First-principles data

CaV4O8 in Cm; r²SCAN+U; shear modulus 38 GPa; Young's modulus 96 GPa